Relaxed structures from a DFT study of interstitial Zr at the 90° Shockley partial in Si (Fd-3m)

They can include metastable forms and reference structures, such as a clean host or a free molecule. Learned potentials proposed many of the starting structures, and made any amorphous part.

The defect in the dipole's cell (Si576Zr, charge +1, net moment 1 μB), relaxed in r2SCAN:
577
Lattice="18.8602 -18.9094 0.0129 21.0645 18.9094 -0.0214 0 0 15.3992" pbc="T T T"
Si 19.65 -16.152 0.014
Si 21.836 -15.35 0.017
Si 15.083 -12.992 0.013
Si 21.743 -12.994 0.013
Si 17.302 -12.202 0.015
Si 23.927 -12.166 0.013
Si 10.556 -9.857 0.012
Si 17.263 -9.839 0.013
Si 23.899 -9.825 0.012
Si 19.486 -9.061 0.013
Si 19.506 -6.704 0.015
Si 26.122 -6.707 0.01
Si 8.26 -5.882 0.008
Si 15.069 -5.895 0.006
Si 21.73 -5.924 0.015
Si 28.337 -5.948 0.035
Si 21.814 -3.571 0.018
Si 15.162 -3.529 0.006
Si 3.68 -2.759 0.017
Si 17.433 -2.758 0.009
Si 24.039 -2.795 0.018
Si 17.727 -0.408 0.018
Si 1.087 0.395 0.024
Si 19.963 0.394 0.005
Si 20.255 2.743 0.011
Si 34.055 2.708 0.026
Si 7.344 2.79 0.001
Si 13.745 2.896 0.018
Si 22.506 3.538 0.012
Si 29.388 3.46 0.032
Si 15.953 3.609 0.01
Si 36.257 3.555 0.005
Si 29.371 5.846 0.01
Si 16.016 5.944 0.011
Si 22.621 5.897 0.005
Si 18.227 6.712 0.005
Si 24.868 6.67 0.007
Si 31.622 6.651 -0.004
Si 24.898 9.041 0
Si 11.645 9.064 -0.007
Si 18.248 9.059 0.005
Si 13.847 9.836 0.023
Si 20.457 9.848 -0.002
Si 27.131 9.829 0.011
Si 20.422 12.204 -0.006
Si 27.104 12.205 -0.001
Si 16.017 12.948 -0.014
Si 22.631 12.992 -0.007
Si 22.537 15.351 -0.011
Si 18.103 16.134 -0.016
Si 28.389 -3.604 0.071
Si 3.352 -0.4 0.077
Si 7.631 0.427 0.07
Si 26.858 2.598 0.054
Si 13.821 12.172 0.052
Si 30.592 -2.839 0.153
Si 13.347 0.614 0.265
Si 31.127 -0.591 0.661
Si 11.134 0.618 1.256
Si 33.338 -0.594 1.657
Si 11.717 -3.422 1.806
Si 10.581 2.869 1.761
Si 16.344 -16.146 1.941
Si 18.541 -15.344 1.942
Si 18.431 -12.989 1.937
Si 25.028 -12.962 1.924
Si 13.904 -12.254 1.934
Si 20.637 -12.2 1.937
Si 13.895 -9.861 1.928
Si 20.599 -9.845 1.935
Si 27.189 -9.823 1.911
Si 16.134 -9.064 1.939
Si 29.407 -9.102 1.931
Si 9.437 -9.036 1.939
Si 22.806 -9.049 1.938
Si 29.403 -6.784 1.943
Si 16.161 -6.688 1.943
Si 22.827 -6.7 1.938
Si 9.437 -6.632 1.928
Si 18.407 -5.912 1.941
Si 25.043 -5.92 1.934
Si 11.687 -5.82 1.868
Si 25.123 -3.57 1.94
Si 4.833 -3.536 1.946
Si 18.503 -3.549 1.947
Si 33.745 -2.886 1.925
Si 20.75 -2.761 1.942
Si 14.053 -2.699 1.911
Si 27.577 -0.45 1.94
Si 21.009 -0.408 1.935
Si 23.269 0.385 1.899
Si 37.716 0.402 1.902
Si 23.607 2.732 1.928
Si 4.082 2.758 1.932
Si 16.964 2.758 1.94
Si 32.741 3.388 1.923
Si 19.191 3.547 1.938
Si 6.232 3.606 1.904
Si 12.714 3.732 1.923
Si 32.728 5.802 1.916
Si 19.298 5.902 1.931
Si 25.998 5.895 1.931
Si 12.737 6.039 1.932
Si 14.951 6.745 1.935
Si 21.524 6.695 1.929
Si 8.345 6.764 1.864
Si 28.274 9.036 1.934
Si 14.953 9.073 1.944
Si 21.557 9.056 1.926
Si 23.783 9.841 1.924
Si 17.153 9.851 1.929
Si 17.116 12.194 1.924
Si 23.756 12.207 1.921
Si 19.309 12.988 1.92
Si 25.979 13.008 1.924
Si 19.211 15.338 1.91
Si 21.397 16.14 1.911
Si 21.086 18.499 1.918
Si 31.59 -6.002 2.017
Si 27.341 -2.802 1.984
Si 7.056 -2.706 1.955
Si 14.525 -0.372 2.012
Si 4.482 0.412 1.998
Si 16.741 0.404 1.967
Si 30.388 2.641 2.023
Si 25.892 3.525 1.984
Si 28.263 6.638 1.958
Si 31.57 -3.675 2.087
Si 6.794 -0.34 2.106
Si 29.779 0.34 2.31
Si 11.232 -0.34 3.463
Si 34.271 0.342 3.663
Si 9.472 3.683 3.696
Si 26.09 -9.076 3.843
Si 12.78 -9.029 3.844
Si 12.791 -6.63 3.824
Si 10.657 -2.647 3.754
Si 24.278 -0.414 3.842
Si 36.578 -0.416 3.773
Si 1.106 0.402 3.84
Si 26.495 0.362 3.821
Si 34.002 2.707 3.816
Si 13.686 2.785 3.83
Si 36.225 3.535 3.829
Si 9.454 6.007 3.766
Si 31.616 6.639 3.849
Si 24.911 9.065 3.849
Si 20.413 12.193 3.846
Si 27.147 12.254 3.844
Si 22.62 12.982 3.844
Si 22.518 15.339 3.837
Si 18.109 16.146 3.833
Si 19.66 -16.148 3.866
Si 21.843 -15.344 3.868
Si 15.074 -13.009 3.853
Si 21.74 -12.995 3.862
Si 17.296 -12.213 3.858
Si 23.931 -12.198 3.859
Si 10.552 -9.867 3.859
Si 23.891 -9.856 3.858
Si 17.265 -9.849 3.858
Si 19.489 -9.063 3.859
Si 19.517 -6.704 3.86
Si 26.09 -6.75 3.857
Si 28.305 -6.052 3.863
Si 15.051 -5.869 3.865
Si 21.74 -5.911 3.861
Si 8.322 -5.802 3.862
Si 28.326 -3.748 3.88
Si 21.837 -3.557 3.86
Si 34.816 -3.608 3.875
Si 15.12 -3.492 3.873
Si 8.309 -3.387 3.853
Si 3.654 -2.769 3.861
Si 24.062 -2.768 3.859
Si 17.411 -2.743 3.873
Si 3.337 -0.408 3.866
Si 17.706 -0.393 3.932
Si 13.428 0.427 3.904
Si 19.972 0.396 3.89
Si 20.265 2.746 3.862
Si 26.998 2.686 3.901
Si 7.299 2.892 3.856
Si 22.516 3.54 3.855
Si 15.901 3.559 3.861
Si 29.364 5.827 3.911
Si 15.993 5.912 3.861
Si 22.629 5.904 3.851
Si 18.21 6.691 3.855
Si 24.874 6.691 3.854
Si 11.646 6.772 3.855
Si 18.237 9.041 3.851
Si 11.641 9.091 3.863
Si 13.856 9.822 3.877
Si 20.446 9.837 3.852
Si 27.152 9.861 3.852
Si 13.84 12.145 3.906
Si 16.019 12.96 3.859
Si 30.456 -2.872 4.024
Si 29.331 3.431 3.972
Si 7.705 0.602 4.123
Si 29.898 -0.622 4.514
Si 9.907 0.608 5.125
Si 27.696 -0.624 5.545
Si 10.447 2.852 5.629
Si 11.706 -3.433 5.739
Si 33.427 -0.427 5.689
Si 37.706 0.395 5.696
Si 8.36 6.746 5.716
Si 21.109 18.507 5.737
Si 16.316 -16.155 5.776
Si 18.521 -15.356 5.786
Si 18.421 -12.998 5.786
Si 25.027 -12.947 5.797
Si 13.951 -12.202 5.777
Si 20.629 -12.209 5.787
Si 20.59 -9.854 5.786
Si 13.92 -9.827 5.767
Si 27.196 -9.832 5.763
Si 22.797 -9.064 5.782
Si 29.401 -9.069 5.798
Si 9.433 -9.044 5.785
Si 16.154 -9.046 5.78
Si 16.179 -6.68 5.778
Si 22.814 -6.719 5.786
Si 29.398 -6.748 5.808
Si 9.434 -6.643 5.783
Si 31.6 -6 5.842
Si 18.423 -5.906 5.783
Si 25.024 -5.95 5.78
Si 11.68 -5.829 5.762
Si 4.818 -3.552 5.777
Si 25.082 -3.615 5.785
Si 18.524 -3.548 5.784
Si 27.291 -2.905 5.778
Si 20.773 -2.754 5.786
Si 33.701 -2.791 5.777
Si 7.026 -2.709 5.769
Si 14.012 -2.694 5.821
Si 21.054 -0.405 5.801
Si 4.319 0.405 5.819
Si 23.292 0.398 5.787
Si 23.6 2.747 5.786
Si 4.087 2.77 5.78
Si 16.951 2.752 5.789
Si 19.186 3.541 5.783
Si 25.874 3.528 5.79
Si 32.874 3.515 5.771
Si 6.243 3.628 5.8
Si 12.66 3.585 5.756
Si 12.706 5.93 5.765
Si 19.295 5.9 5.781
Si 25.98 5.895 5.784
Si 32.796 5.887 5.766
Si 14.916 6.703 5.787
Si 21.525 6.687 5.778
Si 28.234 6.67 5.804
Si 14.935 9.045 5.802
Si 21.556 9.048 5.775
Si 28.262 9.055 5.784
Si 17.144 9.82 5.777
Si 23.781 9.836 5.775
Si 17.119 12.162 5.772
Si 23.75 12.2 5.768
Si 19.305 12.987 5.77
Si 25.972 12.993 5.768
Si 19.214 15.344 5.763
Si 21.403 16.143 5.764
Si 31.577 -3.679 5.894
Si 6.527 -0.375 5.881
Si 16.578 0.41 5.854
Si 30.652 2.685 5.871
Si 14.258 -0.332 5.951
Si 31.245 0.377 6.124
Si 9.813 -0.372 7.309
Si 10.406 -2.68 7.596
Si 24.45 -0.418 7.649
Si 26.776 0.32 7.552
Si 34.526 0.375 7.581
Si 9.468 3.676 7.589
Si 9.445 5.998 7.643
Si 19.653 -16.151 7.71
Si 21.839 -15.349 7.715
Si 15.084 -12.991 7.706
Si 21.744 -12.993 7.712
Si 17.304 -12.199 7.712
Si 23.928 -12.164 7.712
Si 10.555 -9.857 7.711
Si 17.267 -9.835 7.71
Si 23.901 -9.823 7.709
Si 19.492 -9.052 7.711
Si 12.79 -9.047 7.693
Si 26.108 -9.042 7.688
Si 12.814 -6.663 7.673
Si 19.517 -6.692 7.713
Si 26.126 -6.704 7.703
Si 8.259 -5.881 7.707
Si 15.069 -5.894 7.705
Si 21.745 -5.905 7.711
Si 28.337 -5.936 7.726
Si 28.382 -3.591 7.733
Si 34.802 -3.629 7.681
Si 8.183 -3.509 7.697
Si 15.163 -3.528 7.705
Si 21.845 -3.547 7.714
Si 3.68 -2.759 7.717
Si 17.436 -2.756 7.708
Si 24.079 -2.759 7.705
Si 17.732 -0.406 7.718
Si 36.732 -0.41 7.652
Si 1.086 0.395 7.725
Si 19.971 0.396 7.704
Si 20.257 2.745 7.712
Si 27.051 2.68 7.655
Si 34.043 2.711 7.69
Si 7.344 2.789 7.701
Si 13.743 2.896 7.719
Si 29.355 3.444 7.733
Si 22.508 3.54 7.709
Si 15.951 3.61 7.71
Si 36.247 3.555 7.691
Si 29.376 5.838 7.71
Si 16.015 5.946 7.712
Si 22.621 5.9 7.71
Si 11.649 6.74 7.685
Si 18.227 6.714 7.706
Si 24.865 6.68 7.708
Si 31.622 6.652 7.689
Si 24.896 9.047 7.705
Si 11.646 9.061 7.694
Si 18.248 9.06 7.706
Si 13.847 9.837 7.73
Si 20.457 9.848 7.7
Si 27.131 9.831 7.711
Si 20.422 12.204 7.695
Si 27.103 12.206 7.699
Si 16.018 12.946 7.688
Si 22.631 12.993 7.696
Si 22.537 15.351 7.691
Si 18.101 16.134 7.685
Si 30.592 -2.847 7.847
Si 3.351 -0.4 7.778
Si 7.63 0.427 7.77
Si 13.821 12.173 7.763
Si 13.343 0.615 7.965
Si 31.145 -0.599 8.295
Si 11.132 0.618 8.956
Si 33.337 -0.596 9.334
Si 11.717 -3.421 9.505
Si 10.58 2.869 9.462
Si 16.348 -16.145 9.624
Si 18.544 -15.343 9.635
Si 18.432 -12.987 9.634
Si 25.028 -12.961 9.623
Si 13.913 -12.246 9.629
Si 20.638 -12.198 9.635
Si 13.9 -9.855 9.625
Si 20.601 -9.843 9.632
Si 27.189 -9.82 9.609
Si 16.139 -9.059 9.636
Si 29.407 -9.097 9.628
Si 9.438 -9.033 9.637
Si 22.808 -9.045 9.635
Si 29.401 -6.778 9.634
Si 16.165 -6.684 9.64
Si 22.832 -6.696 9.634
Si 9.437 -6.631 9.627
Si 18.411 -5.909 9.638
Si 25.048 -5.915 9.627
Si 11.688 -5.819 9.567
Si 25.133 -3.563 9.63
Si 4.833 -3.535 9.646
Si 18.51 -3.546 9.643
Si 33.738 -2.884 9.623
Si 20.76 -2.759 9.635
Si 14.053 -2.699 9.609
Si 21.038 -0.408 9.622
Si 27.641 -0.43 9.592
Si 23.316 0.376 9.573
Si 37.713 0.403 9.605
Si 23.611 2.725 9.626
Si 4.081 2.759 9.631
Si 16.963 2.758 9.639
Si 32.769 3.4 9.601
Si 19.189 3.548 9.636
Si 25.899 3.508 9.56
Si 6.232 3.607 9.604
Si 12.713 3.732 9.624
Si 32.739 5.813 9.607
Si 19.298 5.903 9.632
Si 26.004 5.884 9.625
Si 12.737 6.039 9.634
Si 28.268 6.64 9.649
Si 14.95 6.744 9.637
Si 21.524 6.695 9.633
Si 8.346 6.767 9.563
Si 28.274 9.038 9.634
Si 14.953 9.072 9.647
Si 21.557 9.056 9.628
Si 23.783 9.84 9.63
Si 17.152 9.852 9.631
Si 17.115 12.195 9.626
Si 23.757 12.207 9.624
Si 19.309 12.988 9.621
Si 25.979 13.008 9.624
Si 19.21 15.339 9.61
Si 21.396 16.141 9.613
Si 21.084 18.5 9.621
Si 31.583 -5.985 9.727
Si 27.349 -2.785 9.655
Si 7.056 -2.706 9.655
Si 14.523 -0.372 9.71
Si 4.482 0.412 9.698
Si 16.739 0.404 9.663
Si 30.434 2.656 9.701
Si 31.555 -3.65 9.801
Si 6.794 -0.34 9.806
Si 29.851 0.359 9.963
Si 11.232 -0.341 11.162
Si 34.253 0.336 11.354
Si 9.471 3.684 11.396
Si 15.077 -13.005 11.549
Si 26.091 -9.072 11.541
Si 12.789 -9.018 11.542
Si 12.796 -6.622 11.522
Si 10.657 -2.647 11.453
Si 24.262 -0.443 11.543
Si 36.567 -0.418 11.475
Si 26.474 0.328 11.462
Si 1.106 0.403 11.541
Si 26.931 2.703 11.517
Si 34.035 2.704 11.482
Si 13.686 2.784 11.529
Si 22.516 3.534 11.548
Si 36.249 3.539 11.518
Si 9.453 6.009 11.466
Si 31.64 6.662 11.54
Si 24.916 9.052 11.55
Si 20.413 12.194 11.546
Si 27.147 12.253 11.544
Si 22.62 12.983 11.545
Si 22.519 15.34 11.537
Si 18.107 16.146 11.533
Si 19.656 -16.147 11.564
Si 21.841 -15.344 11.567
Si 21.739 -12.994 11.561
Si 17.299 -12.212 11.557
Si 23.931 -12.197 11.557
Si 23.892 -9.854 11.556
Si 10.563 -9.85 11.558
Si 17.265 -9.848 11.556
Si 19.489 -9.065 11.557
Si 19.513 -6.707 11.558
Si 26.089 -6.745 11.553
Si 28.307 -6.048 11.555
Si 15.055 -5.866 11.563
Si 21.737 -5.919 11.558
Si 8.323 -5.802 11.561
Si 28.324 -3.739 11.554
Si 21.828 -3.568 11.557
Si 34.812 -3.603 11.571
Si 15.122 -3.49 11.57
Si 8.309 -3.388 11.552
Si 3.655 -2.768 11.562
Si 24.054 -2.79 11.552
Si 17.413 -2.743 11.568
Si 3.337 -0.407 11.567
Si 17.71 -0.394 11.623
Si 13.428 0.427 11.602
Si 19.978 0.393 11.573
Si 20.264 2.743 11.557
Si 7.298 2.892 11.556
Si 15.901 3.557 11.56
Si 15.993 5.91 11.561
Si 22.632 5.898 11.552
Si 29.392 5.866 11.609
Si 18.209 6.691 11.555
Si 24.882 6.67 11.554
Si 11.644 6.775 11.554
Si 18.237 9.041 11.551
Si 11.639 9.095 11.561
Si 13.854 9.825 11.578
Si 20.446 9.838 11.552
Si 27.153 9.861 11.551
Si 13.837 12.15 11.607
Si 16.016 12.963 11.56
Si 30.427 -2.816 11.743
Si 29.444 3.493 11.656
Si 7.706 0.602 11.822
Si 29.876 -0.514 12.175
Si 9.908 0.608 12.825
Si 27.558 -0.759 13.289
Si 10.448 2.852 13.329
Si 11.707 -3.432 13.438
Si 33.411 -0.422 13.394
Si 37.699 0.394 13.395
Si 8.36 6.748 13.415
Si 21.105 18.508 13.437
Si 16.313 -16.157 13.479
Si 18.519 -15.358 13.487
Si 18.418 -13 13.487
Si 25.027 -12.946 13.496
Si 13.966 -12.191 13.478
Si 20.626 -12.213 13.487
Si 20.584 -9.86 13.487
Si 13.924 -9.818 13.467
Si 27.195 -9.829 13.462
Si 22.792 -9.073 13.482
Si 29.4 -9.064 13.497
Si 9.435 -9.043 13.485
Si 16.158 -9.044 13.48
Si 16.178 -6.679 13.478
Si 22.801 -6.731 13.486
Si 29.395 -6.741 13.506
Si 9.435 -6.643 13.483
Si 25.012 -5.972 13.483
Si 31.594 -5.984 13.535
Si 18.42 -5.91 13.482
Si 11.682 -5.829 13.462
Si 4.818 -3.552 13.477
Si 18.517 -3.553 13.482
Si 25.04 -3.642 13.492
Si 27.273 -3.023 13.497
Si 20.763 -2.766 13.484
Si 33.698 -2.785 13.476
Si 7.027 -2.709 13.469
Si 14.014 -2.694 13.519
Si 21.028 -0.417 13.493
Si 4.321 0.406 13.518
Si 16.582 0.409 13.549
Si 23.255 0.382 13.473
Zr 28.307 1.664 13.465
Si 23.573 2.722 13.482
Si 4.085 2.771 13.48
Si 16.952 2.751 13.487
Si 19.188 3.539 13.481
Si 25.834 3.504 13.486
Si 6.241 3.629 13.5
Si 12.66 3.586 13.456
Si 33.009 3.552 13.46
Si 12.705 5.931 13.464
Si 19.296 5.898 13.479
Si 25.994 5.876 13.486
Si 32.808 5.915 13.466
Si 14.916 6.701 13.486
Si 21.525 6.686 13.476
Si 28.239 6.671 13.503
Si 14.936 9.042 13.499
Si 21.557 9.047 13.474
Si 28.263 9.056 13.483
Si 17.144 9.821 13.476
Si 23.783 9.831 13.472
Si 17.118 12.163 13.47
Si 23.752 12.197 13.466
Si 19.305 12.987 13.469
Si 25.972 12.993 13.467
Si 19.214 15.344 13.461
Si 21.403 16.145 13.463
Si 31.567 -3.654 13.591
Si 6.529 -0.375 13.581
Si 14.26 -0.333 13.648
Si 30.809 2.792 13.614
Si 31.218 0.409 13.882
Si 9.814 -0.372 15.009
Si 10.407 -2.68 15.296
Si 34.515 0.371 15.289
Si 9.468 3.676 15.288
Si 9.445 5.999 15.342
Si 12.791 -9.047 15.395
Si 26.106 -9.046 15.389
Si 12.814 -6.663 15.373
Si 34.803 -3.625 15.38
Si 8.184 -3.509 15.396
Si 24.321 -0.456 15.366
Si 36.726 -0.413 15.351
Si 26.571 0.251 15.377
Si 11.649 6.741 15.384
